{"formula": "B2 NiGa", "sg": "Pm-3m", "xc": "PBE", "remark": "without LO-TO splitting", "highest phonon wavenumber at q = 0 (without LO–TO splitting) [cm⁻¹]": 197}
{"formula": "AgCu2Sb", "sg": "P3m1", "xc": "PET-MAD-S 1.6 (machine-learned potential)", "formation enthalpy [eV atom⁻¹]": 0.17}